According to PBEsol, Hg1 Mg3 S3 Se1 (Amm2) has a lowest ω_opt(Γ) (< 0 if imaginary) of 34.71 cm⁻¹, a mean electronic dielectric constant ε_∞ of 5.370 and a polarization-averaged long-wavelength refractive index of 2.317.

At the MEAM (force field) level, MnFe3 (P63/mmc) shows a lowest ω_opt(Γ) (< 0 if imaginary) of 100.1 cm⁻¹.

According to PET-MAD-S 1.6 (machine-learned potential), BeAg2GeS4 (I-42m) has a lowest ω_opt(Γ) (< 0 if imaginary) of 48.63 cm⁻¹.

At the PET-OMat-S (machine-learned potential) level, MoPt3Si5 (P3m1) shows a lowest ω_opt(Γ) (< 0 if imaginary) of 27.28 cm⁻¹.